Computed values

Crystal  Space group  Theory  ΔHf [eV per atom]
yttrium germanide Y6Ge17  P-62m, No. 189  DFT-r2SCAN  -0.44
yttrium zirconium arsenide YZrAs2  R-3m, No. 166  DFT-r2SCAN  -1.55
NiCuZn2  Fm-3m  DFT-r2SCAN  -0.17
Cs3K(TeO3)2  P-3  r2SCAN+rVV10  -1.68
Nb12NiSi5  I422  DFT-r2SCAN  -0.58
titanium tantalum phosphide TiTaP2  R-3m, No. 166  DFT-r2SCAN  -0.77
calcium aluminum nitride Ca3AlN3  P21/c, No. 14  r2SCAN+rVV10  -1.26
ordered Ba0.5Sr0.5O2  P21/m, No. 11  r2SCAN+rVV10  -2.12